First-principles data

According to r²SCAN, Sb substitution for Si at the Si-terminated CoSi2(111) ∥ bcc Ta(110) CSL interface (Γ = 1/1.22 atoms/nm², 5:8 interface supercell, twisted by 24.7°, Ta lattice strained 0.5% and -1.5%) (remark: not checked against measurements; an idealized interface, with no sites tried inside the Ta; the conductor would break within itself first) has a ΔE_seg^FS from substitutional bulk CoSi2 sites, solute on the Ta fracture surface (negative = bound) of -2.21 eV.
At the r²SCAN level, Mn substituting for Si at the coincidence interface of Si-terminated CoSi2(111) with Si-terminated 3C-SiC(111) (one solute atom per 1.10 nm², matched at 9:13 surface cells, rotated by 13.9°, SiC strained by 1.5% and 1.5%) (remark: not checked against measurements; an idealized interface, with no sites tried inside the SiC) shows a free-surface segregation energy from a substitutional site in bulk CoSi2 (negative if bound), solute on the CoSi2 fracture surface of -0.77 eV.